Calculations on the SiF4 adsorbate on (021)-oriented C49 TiSi2 terminated by its Si plane (lattice constants a < c < b) with detailed balance with unit sticking on rev-vdW-DF2 (remark: this method missed its lab check on binding energies) yield a log10 of the desorption rate constant in s⁻¹ at 200 °C of 13.3, a log10 of the desorption rate constant in s⁻¹ at 300 °C of 13.4 and a log10 of the desorption rate constant in s⁻¹ at 400 °C of 13.5. Calculations on adsorbed SiH3N(C(CH3)(NCH3))(CH3) on the (10-15) surface of ruthenium with detailed balance with unit sticking on optB88-vdW//rev-vdW-DF2 (remark: the same calculation in rev-vdW-DF2 missed its lab check on binding energies) yield a log10 of the desorption rate constant in s⁻¹ at 200 °C of -25.7, a log10 of the desorption rate constant in s⁻¹ at 300 °C of -17.5 and a log10 of the desorption rate constant in s⁻¹ at 400 °C of -11.8.